Simulation summary

r2SCAN gives the (0001) surface of GdNi3 (R-3m) (ending in half a plane of Ni over Gd) an outer atoms move out from slab middle (Ni) of -0.23 Å. r2SCAN+U gives the monoclinic Ba3Zr2MoO9(100) surface (C2/m) (outermost layer a half layer of O, subsurface BaZrO) an outer atoms move out from slab middle (O) of 0.33 Å. r2SCAN gives the orthorhombic NiCu(012) surface (Pmmn) (outermost layer NiCu, subsurface NiCu) an outer atoms move out from slab middle (Ni) of -0.06 Å and an outer atoms move out from slab middle (Cu) of 0.02 Å. r2SCAN predicts that the cubic La3TlC(110) surface (Pm-3m) (outermost layer a half layer of La, subsurface LaTlC) has an outer atoms move out from slab middle (La) of -0.51 Å.